DFT results

Task: estimate the r²SCAN+rVV10 result for the etch reaction TiO2(s) + 4 CF3COOH(g) → Ti(CF3COO)4(g) + 2 H2O(g) of TiO2(s) in P42/mnm.
Answer: energy change of the overall reaction per etched atom 0.76 eV

Task: estimate the harmonic transition-state theory on rev-vdW-DF2 result for the surface reaction cyclo[C(CH2CH3)(O)CCCHCHCH](a) → CH3CH2C(O)CCCHCHCH(a) on the Mo(321) facet (remark: this method missed its lab check on barriers).
Answer: base-10 logarithm of the forward reaction rate constant in s⁻¹ at 200 °C 9.2, base-10 logarithm of the forward reaction rate constant in s⁻¹ at 300 °C 9.9, base-10 logarithm of the forward reaction rate constant in s⁻¹ at 400 °C 10.4 and log10 k_b(300 °C) in s⁻¹, backward reaction 5.8

Task: estimate the r²SCAN ΔSCF on r²SCAN+rVV10 geometries result for a Hf atom (in C13H17HfO; bonded to O and 10 C, and to Si of the surface) of the adsorbed product of the step Si-H* + Hf(MeCp)2Me(OMe) → Si-Hf(MeCp)2(OMe)* + CH4 on 2×1-reconstructed Si(100) slab with both atoms of every dimer singly H-terminated (adsorbate coverage of 0.85 per nm²) (remark: not checked against measurements; the product may have lower forms; less sure for a transition metal in a compound).
Answer: core-level Hf 4f7/2 binding-energy shift (relative to Hf bonded to O and 11 C in gaseous Hf(MeCp)2Me(OMe)) -0.34 eV, initial-state part of the Hf 4f7/2 shift (relative to Hf bonded to O and 11 C in gaseous Hf(MeCp)2Me(OMe)) 1.17 eV and final-state (screening) part of the Hf 4f7/2 shift (relative to Hf bonded to O and 11 C in gaseous Hf(MeCp)2Me(OMe)) -1.51 eV

Task: estimate the B2GP-PLYP-D3(BJ)//ωB97X-D3(BJ) result for the WCl2(NH2) + Cl channel of gas-phase WCl3(NH2) dissociation (remark: not checked against measurements).
Answer: bond dissociation energy at 0 K 3.83 eV

Task: estimate the TASK result for O interstitial near the amorphous HfO2/amorphous In3GaZn2O8 interface (1.8 Å into the amorphous In3GaZn2O8 from interface 1, bonded to 1 Hf + 1 O at charge +2, bonded to 1 Hf + 2 Zn at charge -2) (remark: one site in one model; its depth differs with its charge; the same calculation in HSE06 missed its lab check).
Answer: defect effective U parameter centered on charge state +1 -0.27 eV, defect effective U parameter centered on charge state 0 0.88 eV and defect effective U parameter centered on charge state -1 -0.24 eV

Q: What does HSE06 on r²SCAN+rVV10 geometries give for an Sc_Al + V_N complex at the (10-10)-plane 180° domain wall in wurtzite AlN (zigzag inversion domain boundary (IDB*), charge state q = +1, defect at fractional coordinates (0.333, 0.667, 0) and (0.333, 0.667, -0.5) of the non-polar parent cell, one defect per 93 Å² of wall, planar wall motion) (remark: not checked against measurements)?
A: The domain-wall motion barrier without the defect, for the same wall area is 3.071 eV.

Q: What does r²SCAN+rVV10 give for zinc blende GaN with Y on 8.33% of the cation sites (stress-free, one quasi-random Ga44Y4N48 cell)?
A: The average volume per cation is 23.57 Å³.

Task: estimate the harmonic transition-state theory on optB88-vdW//rev-vdW-DF2 result for cleavage of adsorbed cyclo[CH(SiH2)CHCHCHCH] into adsorbed cyclopentadienyl and adsorbed SiH2 on the Si-terminated NbSi2(10-12) surface (remark: the same calculation in rev-vdW-DF2 missed its lab check on barriers).
Answer: base-10 logarithm of the forward reaction rate constant in s⁻¹ at 200 °C 4.7, base-10 logarithm of the forward reaction rate constant in s⁻¹ at 300 °C 6.4, base-10 logarithm of the forward reaction rate constant in s⁻¹ at 400 °C 7.5 and 300 °C reverse rate constant per site at unit coverages, log10(k/s⁻¹) 7.2

Q: What does PBE0-D3(BJ) give for the gas-phase reaction Zr(NEt2)4 + H2O → Zr(NEt2)3(OH) + HNEt2?
A: The imaginary frequency of the transition state (absolute value) is 315 cm⁻¹, the internuclear distance of the partially broken O-H bond in the activated complex is 1.085 Å, the internuclear distance of the partially broken Zr-N bond in the activated complex is 2.264 Å, the d(N-H) of the forming bond in the transition state is 1.472 Å and the d(Zr-O) of the forming bond in the transition state is 2.391 Å.

Task: estimate the ωB97M-V//PBE0-D3(BJ) result for the gas-phase reaction GeH3Ph → GeH2 + C6H6 (remark: not checked against measurements).
Answer: reaction enthalpy ΔH_r at T = 298 K 126.5 kJ/mol, free energy change ΔG for the reaction at 298 K, 1 bar 89 kJ/mol, free energy change ΔG for the reaction at 500 K, 1 bar 62 kJ/mol and free energy change ΔG for the reaction at 700 K, 1 bar 36 kJ/mol

Q: What does ωB97M-V//ωB97X-D3(BJ) give for gaseous AlCpMe2 (name: (cyclopentadienyl)dimethylaluminium) (remark: not checked against measurements)?
A: The vertical ionization energy is 8.18 eV and the adiabatic ionization energy is 7.99 eV.

Q: What does optB86b-vdW give for a bilayer of MoSSe (Se-Mo-S from the bottom) on WSe2 in AbA AbA stacking (atomic planes listed from the bottom, A/B/C for anions, layers strained to share one in-plane unit cell) (remark: not checked against measurements)?
A: The electrostatic potential of the top vacuum region relative to the bottom one is -753.4 mV.

Task: estimate the r²SCAN+rVV10//rev-vdW-DF2 result for the SiCl3N(CH3)2 adsorbate on (021)-oriented C49 TiSi2 terminated by its Si plane (lattice constants a < c < b) (remark: the same calculation in rev-vdW-DF2 missed its lab check on binding energies).
Answer: harmonic free energy of adsorption at 10 Pa and 200 °C 0.67 eV, harmonic free energy of adsorption at 10 Pa and 300 °C 0.94 eV and harmonic free energy of adsorption at 10 Pa and 400 °C 1.21 eV

Q: What does rev-vdW-DF2 give for CHCHCHCHCHC* + O* -> CCHCHCHCHC* + OH* on Rh (111) (remark: not checked against measurements)?
A: The reaction energy with each species adsorbed separately is 0.10 eV.

Task: estimate the r²SCAN+rVV10 result for F2 adsorbed on a free sheet of graphene (coverage 0.77 per nm², reacted: split into 2 × F (on C), 1 F-F bond opened) (remark: not checked against measurements; other products may be lower).
Answer: adsorption energy of the reacted state relative to the gas-phase molecule (negative if exothermic) -2.03 eV

Q: What does RPBE//r²SCAN+rVV10 give for the reaction N-AlMe2* + NH3 → N-AlMe(NH2)* + CH4 (co-reactant's ligand exchange; following N-H* + AlMe3 → N-AlMe2* + CH4; the grafted Al is bonded to one N and two NH2 of the surface) on β-Si3N4(0001) surface with 6.0 NH2/nm² and 6.0 NH/nm² (lateral cell area of 1.50 nm²) (remark: r2SCAN+rVV10 missed its lab check on barriers)?
A: The energy barrier measured from the adsorbed state is 1.76 eV, the apparent barrier referenced to separated reactants is 1.70 eV and the reverse activation energy from the adsorbed products is 2.47 eV.

Task: estimate the DD-RSH-CAM result for interstitial Ti in YAG (Y3Al5O12) in Ia-3d (remark: a lower state may be missing; this method missed its lab check).
Answer: highest stable defect charge state 4 e and lowest stable net charge -2 e

Task: estimate the LAK on r²SCAN geometries result for a Ga atom (neighbours O at 1.90, 1.95, 1.98 and 2.03 Å; H at 1.69 Å; nearest metal Zn at 2.82 Å; 1.69 Å from the defect) at an O vacancy holding one H (charge -1; as H on metal; the missing O was bonded to 1 Ga and 3 Zn; nearest metals Ga at 1.6 Å, Zn at 1.6 Å, Ga at 2.0 Å, Ga at 3.2 Å and Ga at 3.3 Å) in amorphous In-Ga-Zn oxide (In:Ga:Zn = 1:3:2) (remark: such values missed their lab check; a learned potential made the glass; it may ionize in a larger cell; metals trap two of the electrons, and in HSE06 such forms are almost never as stable as charge +1).
Answer: ⁷¹Ga C_Q -20.3 MHz and electric field gradient asymmetry parameter 0.77

Task: estimate the B2GP-PLYP-D3(BJ)//ωB97X-D3(BJ) result for the production of CF2⁻ plus CF3 by dissociative attachment of a free electron to vapor-phase C2F5 (parent molecule: pentafluoroethyl radical) (remark: not checked against measurements).
Answer: thermochemical threshold E_th(0 K) 2.18 eV

Q: What does ωB97M-V//ωB97X-D3(BJ) give for the prereaction complex for the ligand exchange PtF6(g) + AlCl3(g) → PtClF5(g) + AlCl2F(g) (triplet electronic state) (remark: not checked against measurements; strong spin-orbit coupling is left out)?
A: The H(298 K) − ΣH(free reactants, 298 K) is -279.7 kJ/mol.

Q: What does HSE06-D3(BJ)//r²SCAN+rVV10 give for the reaction Hf(OiPr)4 → Hf(OiPr)3* + OiPr* (Hf(OiPr)4 = tetraisopropoxohafnium) on amorphous WO3 with an OH density of 4.1 nm⁻², as a model of native W oxide (slab cell with a surface area of 1.46 nm²) (remark: r2SCAN+rVV10 missed its lab check on barriers; one patch of a glass that a learned potential made)?
A: The reaction barrier from the adsorbed state is 0.38 eV and the transition-state energy referenced to the reactants at infinite separation is -1.56 eV.

Q: What does PBEsol (partly with r²SCAN force constants) + T-matrix and Boltzmann transport give for P on O's site in alpha-Al2O3 in R-3c (charge +5, P relaxed off the site, like an interstitial beside a vacancy, no free-carrier scattering, 1e20 defects/cm³) (remark: the same calculation in r2SCAN missed its lab check on dopants that give free carriers)?
A: The mode-averaged phonon scattering rate at 2 THz due solely to defect-induced mass disorder is 0.025 ns⁻¹, the mode-averaged phonon scattering rate at 3 THz due solely to defect-induced mass disorder is 0.14 ns⁻¹, the mode-averaged phonon scattering rate at 4 THz due solely to defect-induced mass disorder is 0.49 ns⁻¹, the mode-averaged phonon scattering rate at 6 THz due solely to defect-induced mass disorder is 4.1 ns⁻¹, the mode-averaged phonon scattering rate at 8 THz due solely to defect-induced mass disorder is 14 ns⁻¹ and the mode-averaged phonon scattering rate at 12 THz due solely to defect-induced mass disorder is 27 ns⁻¹.

Task: estimate the HSE06 (relaxed in HSE06) result for hydrogen interstitial (H_i) in a-In-Ga-Zn-O with In:Ga:Zn = 1:4:1 (remark: a learned potential made the glass; not checked against measurements; leaves out levels buried in the valence band; some of its traps are shallow in r2SCAN, and may ionise in a larger cell).
Answer: standard deviation over sites of the filled Kohn-Sham defect level (charge -1, as a hydroxyl beside two trapped electrons) 0.35 eV

Task: estimate the r2SCAN result for a Ga atom (bonded to 4 O; 2.90 Å from the defect) at an O vacancy (charge +2; the missing O was bonded to 2 In and 1 Zn; nearest metals In at 2.3 Å, In at 2.6 Å, Zn at 2.8 Å, Ga at 2.9 Å and Ga at 3.4 Å) in amorphous In-Ga-Zn-O (In:Ga:Zn = 3:2:1) (remark: such values missed their lab check; a learned potential made the glass).
Answer: ⁷¹Ga C_Q -20.1 MHz and electric field gradient asymmetry parameter 0.43